gaseous GaI3 was studied in rev-vdW-DF2//r2SCAN+rVV10 (remark: only r2SCAN+rVV10 has a lab check's verdict), where its ΔE_dim per dimer, negative when the dimer is bound equals -0.71 eV.
Within ωB97M-V//r2SCAN+rVV10, gaseous AlF2Cl (remark: only r2SCAN+rVV10 has a lab check's verdict) is found to have a ΔE_dim per dimer, negative when the dimer is bound of -2.08 eV.
Within HSE06-D3(BJ)//r2SCAN+rVV10, gaseous InF(CH3)2 (remark: only r2SCAN+rVV10 has a lab check's verdict) is found to have a ΔE_dim per dimer, negative when the dimer is bound of -1.92 eV.